[r2SCAN] AgCu2Pd2Y(011) (space group Imm2): surface energy per unit area = 1.44 J/m²
[PBE] PtY (space group Pm-3m): net magnetic moment μ = 0.00 Bohr magnetons per atom
[PBE] Al3Sc with 3.6% Hf substituted for Sc: anti-phase boundary (APB) energy on the primary slip plane = 511 mJ/m², cross-slip plane antiphase boundary energy = 311 mJ/m², solute-induced lattice strain Δa/a = -0.111 %, ΔE for site exchange = 3.28 eV
[r2SCAN] Ni2LaSi2 (space group I4/mmm): crystal density = 6.39 g/cm³, decomposition energy (negative if stable) = 101 meV atom⁻¹, atomization energy per atom = 5.19 eV atom⁻¹, electronic density of states at the Fermi level N(EF) = 0.48 per eV per atom
[r²SCAN+rVV10] boron nitride (space group P6_3/mmc): formation enthalpy = -1.40 eV atom⁻¹; vs lab value: formation enthalpy = -60.7 kcal/mol (hexagonal, 298 K, combustion calorimetry)
[r2SCAN] Fe3Mg4Ca4H22 (space group P-43m): formation enthalpy = -0.47 eV atom⁻¹
[r2SCAN] PdNaH (space group P4/mmm): volume per atom = 13.8 Å^3/atom
[r²SCAN+rVV10] Pb2TlO2Br3 (space group C2/m): net magnetic moment μ = 0.00 Bohr magnetons per atom
[r2SCAN] Ga3PdAc (space group Cmcm): formation enthalpy = -0.78 eV atom⁻¹
[HSE06] rhombohedral perovskite AlBiO3: net magnetic moment μ = 0.00 Bohr magnetons per atom
[r2SCAN] PbZnRuLa2 (space group Pmc2_1): volume per atom = 25.6 Å^3/atom
[HSE (33% exact exchange) defect and phase energies in mass action] ZnTe containing 10^19.42 P atoms/cm³, grown at 1000 °C and anion richness 0.45 (0 = anion-poor, 1 = anion-rich): chemical-potential supersaturation = 0.0364 eV
[VASP (PBEsol with hybrid band edges)] Si grown at 850 °C and doped with Ga to 10^20 cm⁻³ (remark: in holes, at the solubility limit): log10 of the maximum achievable doping in cm⁻³ = 19.35
[r2SCAN] Al8Cu4Sc (space group I4/mmm): calculated band gap Eg = 0.00 eV
[VASP (PBEsol with hybrid band edges)] Cu2O containing 10^15 Li atoms/cm³, grown at 1100 °C and anion richness 1 (0 = anion-poor, 1 = anion-rich): acceptor ionisation energy = 0.145 eV, decimal logarithm of the compensation charge density in cm⁻³ = 19.83, log10 of the solubility limit in cm⁻³ = 21.17, chemical-potential supersaturation = -1.68 eV
[r²SCAN+rVV10] beryllium imide (space group P4/nmm): formation enthalpy = -0.90 eV atom⁻¹
[an optimally tuned hybrid (PBE-based)] chalcopyrite CuGaS2 (space group I-42d): tuned short-range exact-exchange admixture = 24.9 %, WF spread Ω for the orbital used to tune the hybrid = 3.65 Å²
[VASP (PBEsol with hybrid band edges)] GaAs:Be (10% GaP, [Be] = 10^18.35 cm⁻³, growth temperature 1000 °C, anion share 0.25): log₁₀ of the valence-band hole concentration in cm⁻³ = 18.34, chemical-potential supersaturation = -0.823 eV
[r2SCAN] GaNi2Lu(110) (space group Fm-3m), no spin: surface energy per unit area = 1.24 J/m²
[r2SCAN] Sc3PbO (space group Pm-3m): crystal density = 6.69 g/cm³, atomization energy per atom = 5.04 eV atom⁻¹, electronic density of states at the Fermi level N(EF) = 1.021 per eV per atom
[HSE06] α-Hg3S2Cl2: calculated band gap Eg = 3.15 eV; vs lab value: band gap = 2.56 eV (indirect)
[rev-vdW-DF2] Pb6PtI14 (space group P-1): net magnetic moment μ = 0.00 Bohr magnetons per atom
[our DFT code (r²SCAN)] BP, doped with 10^18.45 cm⁻³ Be, grown at 1100 °C with anion share 1: log₁₀ of the valence-band hole concentration in cm⁻³ = 18.22, decimal logarithm of the compensation charge density in cm⁻³ = 14.16, chemical-potential supersaturation = 0.0765 eV
[HSE06+D3] YBi2O4F (space group P4/mmm): formation enthalpy = -2.26 eV atom⁻¹